[r²SCAN+rVV10] CsSrBr3 (cesium strontium bromide) (space group Pnma, orthorhombic): Cs 5p orbital occupancy per atom = 6.0, Cs 5p-band center vs. VBM (occupied states) = -6.18 eV, Br 4p orbital occupancy per atom = 5.8, Br 4p-band center vs. VBM (occupied states) = -0.68 eV
[DFT-r2SCAN] Ce5AsS4 (space group I4/mmm): dNN(Ce–S) = 2.88 Å, dNN(Ce–As) = 2.94 Å
[DFT-r2SCAN] Y2PdZn4Ga3 intermetallic (space group P-4m2, tetragonal): absorptive part of the interband relative permittivity at 3 eV = 13, absorptive part of the interband relative permittivity at 5 eV = 8.1
[DFT-r2SCAN] Y3Ni6Sn5 intermetallic (space group Immm, orthorhombic): absorptive part of the interband relative permittivity at 0.5 eV = 56, absorptive part of the interband relative permittivity at 0.75 eV = 41, absorptive part of the interband relative permittivity at 1 eV = 32, absorptive part of the interband relative permittivity at 1.25 eV = 26, absorptive part of the interband relative permittivity at 1.5 eV = 18, absorptive part of the interband relative permittivity at 2 eV = 13
[DFT-r2SCAN] KPu(PO4)2 (space group C2/m, monoclinic): me* along b = 29 m_e
[DFT-r2SCAN] Sr2ZnGa2 (space group C2/m): unscreened plasma frequency = 2.78 eV, rms Fermi velocity ⟨v_F²⟩^(1/2) = 3.67 ×10⁵ m/s, ρλ = 26.0 ×10⁻¹⁶ Ω m², minimum unscreened plasma frequency = 2.29 eV, ωp,max = 3.31 eV, electrical resistivity times electron mean free path (ρ·λ) for transport along the best axis = 18.8 ×10⁻¹⁶ Ω m²
[DFT-r2SCAN] Am3SbO7 (space group P-1, triclinic): convex hull distance ΔE_hull = 8 meV/atom, atomisation energy per atom = 5.46 eV per atom, ρ = 10.17 g/cm^3, SOC-corrected formation energy = -2.832 eV per atom
[r²SCAN+U] SrMn2(P2O7)2 (space group P-1, triclinic): Pugh's ductility index (B/G) = 1.78, compressional wave velocity = 6.05 km/s, transverse elastic wave velocity vt = 3.43 km/s, average speed of sound = 3.81 km/s, ΘD = 492 K, theoretical minimum κL = 1.4 W m⁻¹ K⁻¹
[DFT-r2SCAN] Cu2ZrTe2S (space group C2/m, monoclinic): DOS at the Fermi level (SOC included) = 0.04 per eV per atom
[r²SCAN+rVV10] C4H16I4N2O2Pb (space group P21/c, monoclinic): elastic constant C11 = 27.5 GPa, elastic constant C12 = 12.9 GPa, elastic constant C13 = 10.2 GPa, elastic constant C22 = 39.7 GPa, elastic constant C23 = 10.2 GPa, elastic constant C33 = 28.4 GPa
[r²SCAN+rVV10] BaAlBi2 intermetallic (space group Cmcm, orthorhombic): real part of the dielectric function at 633 nm = 8.3, ε″(633 nm) = 17
[DFT-r2SCAN] Ba2Ti2Fe2As4O (space group I4/mmm): PDOS(EF) of barium 5d orbitals per eV per atom of Ba = 0.12, PDOS(EF) of titanium 3d orbitals per eV per atom of Ti = 1.35, PDOS(EF) of iron 3d orbitals per eV per atom of Fe = 0.25, PDOS(EF) of arsenic 4s orbitals per eV per atom of As = 0.010, PDOS(EF) of arsenic 4p orbitals per eV per atom of As = 0.12, PDOS(EF) of oxygen 2p orbitals per eV per atom of O = 0.063
[DFT-r2SCAN] MgCr2HfS6 (magnesium chromium hafnium sulfide) (space group R3, rhombohedral): main component Vzz of the EFG tensor at Mg = 0.30 ×10²¹ V/m², EFG asymmetry parameter η at the Mg site = 0.00, abs(CQ) for Mg = 1.43 MHz, highest ν_NQR(Mg) = 0.428 MHz, main component Vzz of the EFG tensor at Hf = 2.80 ×10²¹ V/m², EFG asymmetry parameter η at the Hf site = 0.00
[DFT-r2SCAN] BaGaAl3 intermetallic (space group I4mm, tetragonal) (remark: metallic, and in good metals electrons carry most of the heat): Pugh's ductility index (B/G) = 1.36, compressional wave velocity = 5.14 km/s, transverse elastic wave velocity vt = 3.13 km/s, average speed of sound = 3.46 km/s, ΘD = 362 K, theoretical minimum κL = 0.78 W m⁻¹ K⁻¹
[DFT-r2SCAN] Sc7Rh2Se2 (space group Imm2) (remark: metallic, and in good metals electrons carry most of the heat): Pugh's ductility index (B/G) = 2.20, compressional wave velocity = 5.32 km/s, transverse elastic wave velocity vt = 2.83 km/s, average speed of sound = 3.16 km/s, ΘD = 346 K, theoretical minimum κL = 0.82 W m⁻¹ K⁻¹
[DFT-r2SCAN] Ti2NbMo3 intermetallic (space group Cmmm, orthorhombic): density of states at the Fermi level = 1.38 per eV per atom